β-Si3N4(0001) covered with NH2 (6.0 nm⁻²) and NH (6.0 nm⁻²), band of the symmetric N-H stretch of hydrogen-bonded NH2 bonded to Si (one mode per cell) at the reacting site after the step N-H* + Si(nPr)(OMe)3 → N-Si(nPr)(OMe)2* + MeOH, A_cell = 1.5 nm² by r²SCAN+rVV10 (remark: such values missed their lab check in r2SCAN+rVV10; the product may have lower forms; rough for a hydrogen-bonded group) → anharmonic wavenumber (Morse estimate) 3309 cm-1
SiMe3F adsorbed on bare monoclinic HfO2(-111), coverage 0.76 per nm², reacted: split into SiC3H9 (on O) and F (on Hf), 1 Si-F bond opened by HSE06-D3//r²SCAN+rVV10 (remark: not checked against measurements; other products may be lower) → reactive adsorption energy from the gas (negative if exothermic) -2.24 eV